First-principles data

Formula	Space group	Theory	Result
Pt2BiTe	P-3m1	r2SCAN+rVV10	volume per atom 23.5 Å^3/atom
V5SiC2	I4/mcm	r2SCAN meta-GGA	Vzz(Si) 0.70 ×10²¹ V/m²; η of the EFG at Si 0.00; Vzz(C) 0.82 ×10²¹ V/m²; η of the EFG at C 0.17